Simulation summary

Within HSE06 ΔSCF on r2SCAN geometries, a Ga atom (with a share of the trapped electrons; neighbours O at 1.89, 1.90 and 1.99 Å; nearest metal Ga at 2.45 Å; 3.46 Å from the defect) at interstitial H (charge -1; as a hydroxyl; nearest metals Ga at 2.4 Å, Zn at 2.7 Å, Ga at 2.9 Å, In at 3.1 Å and In at 3.2 Å) in amorphous multicomponent oxide with In, Ga and Zn cations in a mole ratio of 1:3:2 (remark: not checked against measurements; a learned potential made the glass; metals trap two of the electrons, and in HSE06 such forms are almost never as stable as charge +1; includes a lasting rearrangement of the glass; without the cell's charged background, about 0.2 eV higher per unit of positive charge) is found to have a Ga 2p core-level shift (CLS) from the mean Ga binding energy in the pristine film of -0.19 eV.